First-principles data

r2SCAN run on I_S-doped cubic ZnS (F-43m) at 6.25% S-site occupancy (1.6×10^21 cm^-3), periodic impurity array (q = 0), undoped r2SCAN latt. params., site sym. -43m (remark: not checked against measurements) finished: avg. NN bond length at the I atom = 2.786 Å, shift of I away from its nominal lattice site = 0.00 Å, ⟨dNN⟩ of the replaced atom in the pure host = 2.334 Å